Calculated properties

crystal & space group & system & method & remark & result \\
\hline
Sr$_{2}$LaYAg$_{2}$Se$_{6}$ & Cm, no. 8 & - & SevenNet-l3i5 (machine-learned potential) & - & lowest optical phonon at the zone centre (negative if imaginary) 18.71 cm⁻¹ \\
TaTiNb$_{4}$Si$_{4}$ & P4/m, no. 83 & -0.5% (001) biaxial strain & hybrid DFT (HSE06) & - & volume 15.4 Å³/atom \\
ordered InAs$_{0.5}$P$_{0.5}$ & P4/mmm, no. 123 & - & r2SCAN-L & - & density of states within about 0.4 eV of the Fermi level 0.517 states/eV per atom; energy of mixing from InP and InAs in the Fm-3m structure 12.93 meV/atom \\
Mg6ZrO8 & Fm-3m & - & GW (G₀W₀@HSE06) & - & theoretical smallest direct gap 7.484 eV \\
Mn2N & P63/mmc & +3.6% biaxial strain in the (0001) plane & DFT (r2SCAN) & - & lowest optical phonon at the zone centre (negative if imaginary) 165.6 cm⁻¹ \\
Rb$_{2}$VCl$_{3}$F & Immm, no. 71 & uniaxially strained by +2.4% along [001] & DFT (LDA) & not the ground state & largest spin moment on one atom 3.055 μB \\
In3Ga2Tl2P7 & R3m & - & DFT (r2SCAN) & without LO-TO splitting & highest zone-center phonon frequency 365 cm-1 \\
MnCo2Sn3 & Cmmm & - & HSEsol & doubtful: it relaxed to a cell whose proportions differ from the given one's by over 8% & density of states within about 0.2 eV of the Fermi level 0.271 states/eV per atom; spin polarisation near the Fermi level 13.44 %; largest spin moment on one atom 3.955 μB \\